Ga2SiF6 (space group Pnnm) / r2SCAN meta-GGA / Si–F nearest-neighbor distance: 1.70 angstrom / Ga–F nearest-neighbor distance: 2.28 angstrom
Fr2NpO3 (space group Cmc2_1) / r2SCAN+rVV10 / Np–O nearest-neighbor distance: 2.03 angstrom / Fr–O nearest-neighbor distance: 3.03 angstrom
Mg2Ni4C (space group I41/amd) / r2SCAN meta-GGA / Ni–C nearest-neighbor distance: 1.87 angstrom / Mg–Ni nearest-neighbor distance: 2.58 angstrom
La3MnC3 (space group Cmcm) / r2SCAN meta-GGA / Mn–C nearest-neighbor distance: 1.79 angstrom / La–C nearest-neighbor distance: 2.55 angstrom
Ba2Ag3SnSb4 (space group P-4m2) / r2SCAN+rVV10 / Ag–Sb nearest-neighbor distance: 2.75 angstrom / Sn–Sb nearest-neighbor distance: 2.92 angstrom / Ba–Sb nearest-neighbor distance: 3.66 angstrom
C15H9NO3 (space group P2_1) / r2SCAN+rVV10 / C–H nearest-neighbor distance: 1.08 angstrom / closest C–C contact distance: 1.21 angstrom / O–N nearest-neighbor distance: 1.22 angstrom / C–O nearest-neighbor distance: 1.23 angstrom
La2IrPdZn (space group P4/nmm) / r2SCAN meta-GGA / Pd–Zn nearest-neighbor distance: 2.63 angstrom / La–Ir nearest-neighbor distance: 2.70 angstrom
Tl2GaF5 (space group Cmcm) / r2SCAN meta-GGA / Ga–F nearest-neighbor distance: 1.87 angstrom / Tl–F nearest-neighbor distance: 2.80 angstrom